DFT results

r2SCAN+rVV10 gives As₀.₅Se₀.₄₂Ge₀.₀₈ glass (remark: a learned potential made the glass) a volumetric mass density of 4.451 g/cm^3, a tensile modulus of 17.3 GPa, a mean coordination number of 2.66, a bond length averaged over all bonds of 2.443 Å and a formation energy per atom of -0.0210 eV per atom. DFT-r2SCAN gives non-crystalline Co₀.₃₉Fe₀.₃₈B₀.₁₃W₀.₁ (remark: a learned potential made the glass) a volumetric mass density of 9.584 g/cm^3, a mean coordination number of 12.4, a bond length averaged over all bonds of 2.514 Å and a formation energy per atom of 0.111 eV per atom.